Computed values

Q: What does SevenNet-l3i5 (machine-learned potential) give for CuPt-ordered InGaP$_2$?
A: The elastic constant C44 is 32.26 GPa, the Poisson's ratio (Hill average) is 0.249, the longitudinal speed of sound in a polycrystal is 4.925 km/s, the transverse speed of sound in a polycrystal is 2.846 km/s and the elastic Debye temperature is 328.1 K.

Q: What does PET-OMAD-S+D3(BJ) (machine-learned potential) give for TiSi$_3$C$_4$ (P3m1, no. 156)?
A: The elastic constant C44 is 68.34 GPa, the Poisson's ratio (Hill average) is 0.269, the longitudinal speed of sound in a polycrystal is 10.02 km/s, the transverse speed of sound in a polycrystal is 5.636 km/s and the elastic Debye temperature is 845.2 K.

Q: What does PET-OMat-S (machine-learned potential) give for Sn2CGe (R3m)?
A: The elastic constant C44 is 30.76 GPa.

Q: What does SevenNet-l3i5 (machine-learned potential) give for AlB2P2As (P3m1) (remark: doubtful: it relaxed to a cell whose proportions differ from the given one's by over 8%)?
A: The elastic constant C44 is 32.36 GPa.

Q: What does PBE give for Rb$_3$PtO$_2$ (P4$_2$/mnm, no. 136) (remark: doubtful)?
A: The elastic constant C44 is 4.68 GPa, the Poisson's ratio (Hill average) is 0.343, the longitudinal speed of sound in a polycrystal is 2.803 km/s, the transverse speed of sound in a polycrystal is 1.371 km/s and the elastic Debye temperature is 153.9 K.

Task: estimate the MACE-MPA-0 (machine-learned potential) result for alpha-LiAlO$_2$.
Answer: elastic constant C44 64.82 GPa

Task: estimate the PET-OMat-S (machine-learned potential) result for rhombohedral perovskite BiAlO$_3$.
Answer: elastic constant C44 57.36 GPa

Q: What does MACE-MPA-0 (machine-learned potential) give for Rb$_3$TaO$_8$ (I-42m, no. 121)?
A: The elastic constant C44 is 14.64 GPa, the Poisson's ratio (Hill average) is 0.307, the longitudinal speed of sound in a polycrystal is 3.678 km/s, the transverse speed of sound in a polycrystal is 1.940 km/s and the elastic Debye temperature is 247.2 K.